First-principles data

r²SCAN ΔSCF on r²SCAN+rVV10 geometries predicts that an O atom (in C4H10O2Sb; bonded to C and Sb; accepting an H bond from O) of the adsorbed product of the step O-H* + Sb(OEt)3 → O-Sb(OEt)2* + EtOH on (101) surface of α-cristobalite SiO<sub>2</sub> with a single-silanol density of 4.9 nm⁻² (coverage 0.61 per nm²) (remark: its lab check passed, but had no case like this; the product may have lower forms) has an initial-state O 1s chemical shift referenced to the substrate signal of -0.10 eV.
RPBE//r²SCAN+rVV10 predicts that the reaction Al* + 3 F* + 2 Hacnac(g) → Al vacancy + AlF(acnac)2(g) + 2 HF(g) (acnac = 4-iminopent-2-en-2-olate) at a top Al atom (originally bonded to 3 F and 3 O) on fluorinated alpha-Al<sub>2</sub>O<sub>3</sub>(0001), 10.2 F/nm² (in a rebuilt form of the surface, 1.37 nm² cell) (remark: r2SCAN+rVV10 missed its lab check on which materials etch; the surface has many rebuilt forms, and lower ones may exist) has an overall energy of reaction per atom etched of 2.48 eV.
r²SCAN on HSE06 geometries predicts that Zn on Al's site next to a vacancy of N in wurtzite AlN in P63mc (charge -1, spin 1/2, about Cs symmetry, nucleus: Al with 4 N at 1.87 to 1.90 Å, 5.9 Å from the atom with the most spin, mean of 2 alike) has a ²⁷Al C<sub>Q</sub> of 2.52 MHz and a N↑ − N↓ in the atom's Voronoi cell of 0.007 electrons.
HSE06-D3(BJ)//r²SCAN+rVV10 predicts that the ligand transfer Cl* + H(Me2amd) → Me2amd* + HCl (Me2amd = N,N'-dimethylacetamidinate), which hands Me2amd to a top Hf atom (originally bonded to 4 O and 3 Cl) on Cl-covered monoclinic HfO<sub>2</sub>(-111), 9.2 Cl atoms/nm² (1.31 nm² cell) (remark: not checked against measurements; a far lower form of the product probably exists; a surface atom is also pulled from its site; includes a rearrangement after desorption; includes the strain of a crowded layer; the product has a lower form) has a desorption energy (E<sub>des</sub>) of the gas-phase product of -0.16 eV.
PBEsol (partly with r²SCAN force constants) + T-matrix predicts that an Y<sub>Si</sub> center in β-SiC (charge -1) (remark: not checked against measurements; the defect's scattering is probably a little low; a charged defect's resonance can depend on the cell's size; from a small supercell, whose images affect the defect strongly) has a f<sub>res</sub>,min from the phonon scattering phase shifts, sharp or broad resonance of 4.0 THz.
ωB97X-D3(BJ) predicts that the first-order saddle point on the gas-phase ligand-exchange pathway from TaH(CH<sub>3</sub>)<sub>2</sub>Cl<sub>2</sub> + AlH<sub>3</sub> to TaH<sub>2</sub>(CH<sub>3</sub>)Cl<sub>2</sub> + AlH<sub>2</sub>(CH<sub>3</sub>) (singlet path, step 2 of 2) has an absolute value of the imaginary frequency of 128 cm^-1, a tantalum–aluminum interatomic distance for the additional bond joining the reactants of 2.90 Å, a Mayer bond order of the additional Ta–Al bond between the two reactants of 0.31 and a Hirshfeld fragment charge (first reactant) of 0.10 e.
LAK on r²SCAN geometries gives an O atom (bonded to 1 Ga and 3 Zn; 3.35 Å from the defect) at an O vacancy (charge 0; the missing O was bonded to 2 Ga and 1 Zn; nearest metals Ga at 1.6 Å, Ga at 1.7 Å, Zn at 2.7 Å, Ga at 3.4 Å and Zn at 3.5 Å) in amorphous In-Ga-Zn-O (In:Ga:Zn = 2:3:1) (remark: such values missed their lab check; a learned potential made the glass; the sign means little, as η is near 1) a ¹⁷O quadrupolar coupling constant C_Q of -2.30 MHz.
rev-vdW-DF2 gives the band of the bend of CH bonded to two C and Ru (mixed with the C-C stretch of CH bonded to two C and Ru; the highest in wavenumber of 7 such; 2 modes per cell) at the reacting site after the step RuCp2 → Ru(C5H5)* + C5H5* on Ru(0001), with a quarter layer of O in hcp hollows (2×2) (1.0 nm² cell) (remark: not checked against measurements; another conformer than in r2SCAN+rVV10; the product may have lower forms) an out-of-plane IR intensity per cell of 0.3 km/mol.
r²SCAN on r²SCAN+rVV10 geometries gives a surface Ge atom (bonded to 3 Ge, and to Zn of the adsorbate; 0.4 Å below the adsorbate-free surface's top heavy atom; one of 2 alike) beside the adsorbed product of the step ZnEt* → Zn* + Et* (earlier: ZnEt2 dissociates at its bond to Et) on bare Ge(100), with buckled dimers (p(2×2)) (coverage 0.78 per nm²) (remark: the product may have lower forms) a Bader charge on Ge in the ground state of -0.12 e, a final-state Bader charge of Ge, including the core-hole charge of -0.43 e and an initial-state ΔBE(Ge 3d5/2) range across like atoms (max − min) of 0.13 eV.
RPBE predicts that a single Sn atom adsorbed at a close-packed step of Cu(100) has a relative energy of the lower-edge step site (terrace = 0) of -0.320 eV.
r²SCAN on r²SCAN+rVV10 geometries predicts that a C atom (in C11H10Co2O5; bonded to O and Co, and to 3 Mo of the surface; one of 4 alike) of the adsorbed product of the step CCTBA → CO* + C11H10Co2O5* (CCTBA dissociates at its Co-C bond) on bare Mo(110) surface (coverage 0.89 per nm²) (remark: the product may have lower forms) has a Bader charge on C in the ground state of 0.17 e, a final-state Bader charge of C, including the core-hole charge of -0.49 e, a gain in QTAIM electron population of the adsorbate due to the core hole (exaggerates the charge transfer) of 1.09 and an initial-state ΔBE(C 1s) range across like atoms (max − min) of 0.36 eV.
TASK on r²SCAN geometries predicts that Se-substituted GaP (F-43m, 3.12% Se occupancy on the P site, 7.7×10²⁰ cm⁻³) (periodic array of neutral dopants, at the undoped r2SCAN lattice, no spin-orbit coupling) (remark: not checked against measurements) has a doped-to-undoped band velocity ratio at the Fermi surface, corrected for supercell band folding of 1, an unfolded-band spectral weight at k<sub>F</sub> of 87 %, a Se-derived fraction of the band at the Fermi level E<sub>F</sub> of 2.7 % and a pre-doping band weight on the replaced atom at E<sub>F</sub> of 1.2 %.
G0W0@ωB97X-D3(BJ)//ωB97X-D3(BJ) gives gaseous NiCp (name: (cyclopentadienyl)nickel) (remark: not checked against measurements) an E<sub>B</sub> of occupied level 1 (numbered from the HOMO, degenerate levels grouped) of 6.7 eV, an E<sub>B</sub> of occupied level 2 (numbered from the HOMO, degenerate levels grouped) of 7.2 eV, an E<sub>B</sub> of occupied level 3 (numbered from the HOMO, degenerate levels grouped) of 7.6 eV, an E<sub>B</sub> of occupied level 4 (numbered from the HOMO, degenerate levels grouped) of 7.6 eV, an E<sub>B</sub> of occupied level 5 (numbered from the HOMO, degenerate levels grouped) of 8.2 eV and an E<sub>B</sub> of occupied level 6 (numbered from the HOMO, degenerate levels grouped) of 8.4 eV.
r²SCAN ΔSCF on r²SCAN+rVV10 geometries gives a C atom (in CH3; bonded to 3 H, and to Si of the surface) of reacted SiHMe3 (split into C2H7Si (on N and Si) and CH3 (on Si)) on pristine β-Si<sub>3</sub>N<sub>4</sub>(0001) (coverage 0.67 per nm²) (remark: not checked against measurements; the surface is metastable, as it has a lower form; other products may be lower) a core-level C 1s binding-energy shift (relative to C bonded to 3 H and Si in gaseous SiHMe3) of -0.68 eV, an initial-state part of the C 1s shift (relative to C bonded to 3 H and Si in gaseous SiHMe3) of 0.68 eV and a final-state (screening) part of the C 1s shift (relative to C bonded to 3 H and Si in gaseous SiHMe3) of -1.36 eV.
harmonic transition-state theory on rev-vdW-DF2 gives the reaction AlH3(N(CH3)3)* → AlH3* + N(CH3)3* on Rh(111) precovered with 9.9 F per nm² (1.01 nm² cell) (remark: this method missed its lab check on clean surfaces' barriers; an adsorbed state may be short-lived; it may split as it lands; may be too fast, as any rise to the separated fragments isn't counted) a log10 of the forward rate coefficient in s⁻¹ at 200 °C of -9.3, a log10 of the forward rate coefficient in s⁻¹ at 300 °C of -5.2 and a log10 of the forward rate coefficient in s⁻¹ at 400 °C of -2.3.
harmonic transition-state theory on rev-vdW-DF2 gives the reaction H2O* + Cl* → HCl* + OH* on Al-terminated D023-ZrAl3(110) (remark: this method missed its lab check on barriers) a log10 of the forward rate constant in s⁻¹ at 200 °C, per site at unit coverages of 5.7, a log10 of the forward rate constant in s⁻¹ at 300 °C, per site at unit coverages of 6.8, a log10 of the forward rate constant in s⁻¹ at 400 °C, per site at unit coverages of 7.6 and a lg(k<sub>rev</sub>/s⁻¹) at 300 °C, site-normalised, unit coverages of 9.6.
TASK gives a Ge dangling bond (backed by two O and one Ge) with P in place of the Ge near the interface of GeO2 on Ge(001) (model 2) (1.2 Å into the amorphous GeO2 from interface 1) (remark: one site in one model; one charge is only metastable; the defect moves or rebonds away from this site; its depth differs with its charge; the same calculation in HSE06 missed its lab check) an ε(+2/0) − E<sub>VBM</sub>, Ge of -0.24 eV and an ε(+1/0) − E<sub>VBM</sub>, Ge of -0.65 eV.
r²SCAN+rVV10 + transition-state theory with a kT/h prefactor gives a Ge dangling bond (backed by two Si and one Ge) near the interface of SiO2 on relaxed Si0.75Ge0.25(001) (1.4 Å into the Si0.75Ge0.25 from interface 1, total charge 0, reaction: Ge• + H2O → Ge-OH + H) (remark: one path at one site in one model; the released atom ends up bonded, not free; more than one step, with one saddle converged; the products have a lower arrangement; not checked against measurements) a log10 of the backward rate constant in s⁻¹, including ZPE correction, at 125 °C of 3.5 and a log10 of the backward rate constant in s⁻¹, including ZPE correction, at 400 °C of 7.5.
HSE06 ΔSCF on r²SCAN+rVV10 geometries predicts that an N atom (in C9H17N2Zr; bonded to 2 C and Zr) of the adsorbed product of the step O-H* + ZrCp(NMe2)3 → O-Zr(C5H5)(NMe2)2* + HNMe2 on hydroxylated m-ZrO<sub>2</sub>(001) at a bridging OH coverage of 7.5 nm⁻² (coverage 0.93 per nm²) (remark: not checked against measurements; the product may have lower forms) has a N 1s core-level binding-energy shift relative to N bonded to 2 C and Zr in gaseous ZrCp(NMe2)3, averaged over 3 such atoms of -0.55 eV.
DD-r²SCAN gives Na on C's site in C in Fd-3m (net spin 1 μB at charge -2 and 0 μB at charge -3) (remark: an unsure charge correction) a mass-weighted displacement ΔQ between charge states -2 and -3 of 0.84 amu^½ Å and a maximum ionic displacement between the -2 and -3 charge states of 0.15 Å.
CCSD(T)//ωB97X-D3(BJ) predicts that the gas-phase protolysis SnCl2 + CH3CH2OH → Sn(CH3CH2O)Cl + HCl has an enthalpy of reaction at 298 K of 40.9 kJ mol⁻¹.
RPBE on r²SCAN geometries predicts that a Ti<sub>i</sub> center in IrSi in Pnma (remark: not checked against measurements; it pushes an atom of Ir off its site) has a Ti defect formation energy (reference: elemental bulk Ti) of 0.92 eV.
PBEsol on HSE06 geometries predicts that a nearest-neighbor W<sub>Hf</sub>–Ga<sub>Hf</sub> pair in HfZrO<sub>4</sub> in Pc (polar orthorhombic phase, Hf and Zr in alternate (001) planes, charge -2, spin 3/2, about C1 symmetry, nucleus: W with 6 O at 2.05 to 2.20 Å, part of the defect and with the most spin) has a N↑ − N↓ in the atom's Voronoi cell of 1.992 electrons.
HSE06 on r²SCAN geometries gives an In atom (bonded to 5 O; 3.81 Å from the defect) at an O vacancy (charge +2; the missing O was bonded to 4 In; nearest metals In at 2.4 Å, In at 2.4 Å, In at 2.4 Å, In at 2.5 Å and In at 3.1 Å) in am-In<sub>2</sub>O<sub>3</sub> (remark: such values missed their lab check, which had only other elements; a learned potential made the glass) a ¹¹⁵In quadrupolar coupling constant C_Q of 208 MHz.
r2SCAN meta-GGA predicts that a nearest-neighbor V<sub>Ge</sub>–P<sub>Ge</sub> pair in hexagonal GeO<sub>2</sub> (in its lowest form at each charge) (remark: depends on the cell's size; not checked against measurements) has a lowest eigenvalue of the elastic dipole tensor in charge state -1, with the Fermi level at the VBM (positive for lattice expansion) of -20.4 eV, a middle of the three eigenvalues of the elastic dipole P, charge state q = -1, Fermi level pinned at the VBM, P > 0 for expansion of -6.2 eV and a largest eigenvalue of the defect force-dipole tensor at charge -1, with the Fermi level at the valence band edge (positive when the defect expands the lattice) of 1.2 eV.
rev-vdW-DF2 gives SiHI adsorbed on Ru/Si-terminated CsCl-type RuSi(110) precovered with 14.4 Si per nm² (0.97 nm² cell) (remark: the surface itself rearranges) a total net Bader charge summed over the adsorbate atoms of -0.09 e, an adsorption-induced work function change of 0.18 eV and a highest harmonic vibrational frequency of the adsorbate of 2124 cm^-1.
r2SCAN meta-GGA predicts that an O atom (bonded to 4 In; 2.93 Å from the defect) at an O vacancy with one H 3.9 Å away (charge -1; as H on metal; the missing O was bonded to 1 In, 2 Ga and 1 Zn; the metals nearest to the vacant site are Ga at 1.8 Å, In at 2.0 Å, In at 2.2 Å, Zn at 2.5 Å and In at 3.2 Å) in amorphous In-Ga-Zn oxide (In:Ga:Zn = 1:2:1) (remark: such values missed their lab check; a learned potential made the glass; the structure isn't a minimum in HSE06; metals trap two of the electrons, and in HSE06 such forms are almost never as stable as charge +1) has a ¹⁷O quadrupolar coupling constant C_Q of 2.43 MHz and an EFG tensor asymmetry of 0.56.
r2SCAN meta-GGA gives an O atom (bonded to 2 Ga and 2 Zn; 3.25 Å from the defect) at an O vacancy (charge +2; the missing O was bonded to 1 Ga and 3 Zn; nearest metals Ga at 1.8 Å, Zn at 2.2 Å, Zn at 2.3 Å, Zn at 2.3 Å and Zn at 3.1 Å) in amorphous GaZnO_x (Ga/Zn = 1/2) (remark: not checked against measurements; a learned potential made the glass; without the cell's charged background, about 0.2 eV higher per unit of positive charge; with the core hole its sign may differ) an initial-state oxygen 1s core-electron binding energy minus its mean value in the film without defects of 0.04 eV and an initial-state contribution to the O 1s binding energy shift, referenced to the same atom with no defect present of -0.08 eV.
r²SCAN on HSE06 geometries gives a nearest-neighbor Te<sub>Si</sub>–Au<sub>Si</sub> pair in Si (charge 0, spin 1/2, about Cs symmetry, nucleus: Si with 3 Si at 2.32 Å and 1 Au at 2.35 Å, 2.35 Å from the atom with the most spin) (remark: rough, as it's sensitive to the k-mesh; the isotropic part lacks core polarization) a ²⁹Si isotropic hf coupling (A<sub>xx</sub> + A<sub>yy</sub> + A<sub>zz</sub>)/3 of 21.8 MHz and an A<sub>dip</sub>(²⁹Si) (A∥ = A<sub>iso</sub> + 2A_dip) of 0.93 MHz.
rev-vdW-DF2 gives the TiI3–I bond-breaking step TiI4* → TiI3* + I* on Al-terminated Al3Ti(110) with 3.6 CH3CH(CH2)CH3 nm⁻² preadsorbed (supercell area of 1.4 nm²) (remark: this method missed its lab check on clean surfaces' barriers; it binds differently on the clean surface) an E<sub>TS</sub>(covered) − E<sub>TS</sub>(clean), both relative to the gas phase of 2.54 eV.
r²SCAN+rVV10 predicts that a single Co adatom on the Al(111) surface whose outermost layer is one-quarter In (remark: this method missed its lab check on metal adatoms; the adatom is metastable, as it's lower once it enters or rearranges the surface; functionals disagree on its spin; the added element's arrangement is assumed) has an atomic adsorption energy with respect to the isolated atom (negative means binding) of -3.641 eV.
r²SCAN with semicore states gives an O atom (bonded to 3 In and 1 Ga at 1.99 to 2.23 Å) in InGaZnO<sub>4</sub> (amorphous, quench rate = 3 K/ps) (defect-free, quenched sample 6) (remark: such values missed their lab check; a learned potential made the glass) a ¹⁷O quadrupolar coupling constant C_Q of 2.55 MHz.